First-principles data

| formula | space group | system | theory | remark | result |
|---|---|---|---|---|---|
| Co1 Ga1 Ge1 | P4/nmm | - | DFT-LDA | - | DOS near EF (about ±0.2 eV) 0.605 states/eV per atom; maximum site-projected spin moment 0.000 μ_B; spin polarization near the Fermi level 12.77 % |
| K1 Li2 Lu1 Sb2 | P3̄m1 | (112̄0) facet, 11.5 Å thick | rMS-RPBEl | doubtful: it includes the strain energy of another functional's geometry | specific surface energy 0.42 J m⁻² |
| La5CoSn | P4/mmm | Ni substituting for Co, 1 in 4 | r2SCAN meta-GGA | - | substitution energy -0.57 eV |
| Sc3Rh2In4 | P-6 | Cd substituting for In (12-fold site), 1 in 12 | N12 | - | substitution energy 0.62 eV |
| Al2 Cu1 Ni1 | Fm3̄m | (110) facet, 4.1 Å thick | HISS | doubtful: it includes the strain energy of another functional's geometry | specific surface energy 1.47 J m⁻² |
| Pd12AuIn3 | P4/mmm | neutral In vacancy (site 1 of 2), 32-atom cell | DFT (PBEsol) | - | DOS near EF (about ±0.4 eV) 0.916 states/eV per atom |
| RbSnTe2S | P-1 | - | optB88-vdW | doubtful: it includes the strain energy of another functional's geometry | formation energy -0.61 eV atom⁻¹ |
| Cu2 La3 Ni7 | C2/m | (100) facet, 12.3 Å thick | DFT (PBEsol) | - | work function φ 3.53 eV |